Calculated properties

DFT-r2SCAN run on Ba3CaPdO6 in R-3c finished: position of the strongest infrared absorption band = 451 1/cm, maximum IR mode intensity = 1429 km/mol, total intensity of the IR-active modes = 6921 km/mol, ω_LO,max = 563 1/cm
r2SCAN+rVV10 and r2SCAN run on Cu₂CrS₄ in I4̄2m finished: position of the strongest infrared absorption band = 477 1/cm, maximum IR mode intensity = 543 km/mol, total intensity of the IR-active modes = 774 km/mol, ω_LO,max = 487 1/cm
r2SCAN and HSE06 run on BaCuV₂O₇ in Pnma finished: position of the strongest infrared absorption band = 746 1/cm, maximum IR mode intensity = 2943 km/mol, total intensity of the IR-active modes = 8453 km/mol, ω_LO,max = 1059 1/cm
PBEsol+U run on double perovskite La₂ZnRhO₆ finished: position of the strongest infrared absorption band = 526 1/cm, maximum IR mode intensity = 1193 km/mol, total intensity of the IR-active modes = 9504 km/mol, ω_LO,max = 628 1/cm
r2SCAN+rVV10 and r2SCAN run on MgCdTe2 in Pmn21 finished: position of the strongest infrared absorption band = 244 1/cm, maximum IR mode intensity = 167 km/mol, total intensity of the IR-active modes = 753 km/mol, ω_LO,max = 275 1/cm
r2SCAN and HSE06 run on CuHPO₄ in R3̄ finished: position of the strongest infrared absorption band = 3324 1/cm, maximum IR mode intensity = 2217 km/mol, total intensity of the IR-active modes = 6045 km/mol, ω_LO,max = 3365 1/cm
r2SCAN+U and HSE06 run on Ca2YWO6 in P21/c finished: position of the strongest infrared absorption band = 559 1/cm, maximum IR mode intensity = 1137 km/mol, total intensity of the IR-active modes = 10781 km/mol, ω_LO,max = 740 1/cm
r2SCAN+rVV10 and r2SCAN run on PbSe3 in P21/m finished: position of the strongest infrared absorption band = 82 1/cm, maximum IR mode intensity = 414 km/mol, total intensity of the IR-active modes = 867 km/mol, ω_LO,max = 351 1/cm
r2SCAN+rVV10 and r2SCAN run on CuInGeSe₄ in I4̄ finished: position of the strongest infrared absorption band = 209 1/cm, maximum IR mode intensity = 326 km/mol, total intensity of the IR-active modes = 1011 km/mol, ω_LO,max = 282 1/cm
r2SCAN+rVV10 and r2SCAN run on Ba₃Sr₂CaTe₆ in C2/m finished: position of the strongest infrared absorption band = 119 1/cm, maximum IR mode intensity = 409 km/mol, total intensity of the IR-active modes = 2030 km/mol, ω_LO,max = 178 1/cm
DFT-r2SCAN run on Li2SiO3 in Cmc21 finished: position of the strongest infrared absorption band = 1035 1/cm, maximum IR mode intensity = 610 km/mol, total intensity of the IR-active modes = 3480 km/mol, ω_LO,max = 1147 1/cm
DFT-r2SCAN run on Zn3BeO4 in Pmn21 finished: position of the strongest infrared absorption band = 649 1/cm, maximum IR mode intensity = 848 km/mol, total intensity of the IR-active modes = 4762 km/mol, ω_LO,max = 811 1/cm
DFT-r2SCAN run on luzonite-type InGa₃P₄ finished: position of the strongest infrared absorption band = 340 1/cm, maximum IR mode intensity = 2694 km/mol, total intensity of the IR-active modes = 2754 km/mol, ω_LO,max = 379 1/cm
r2SCAN+U and HSE06 run on LaMoO₄ in I4₁/a finished: position of the strongest infrared absorption band = 661 1/cm, maximum IR mode intensity = 3320 km/mol, total intensity of the IR-active modes = 6692 km/mol, ω_LO,max = 830 1/cm
DFT-r2SCAN run on Ca₅MgS₆ in C2/m finished: position of the strongest infrared absorption band = 195 1/cm, maximum IR mode intensity = 875 km/mol, total intensity of the IR-active modes = 5652 km/mol, ω_LO,max = 362 1/cm
r2SCAN+rVV10 and r2SCAN run on Sb₂O₂(CO₃) in Cm finished: position of the strongest infrared absorption band = 1341 1/cm, maximum IR mode intensity = 2610 km/mol, total intensity of the IR-active modes = 9077 km/mol, ω_LO,max = 1571 1/cm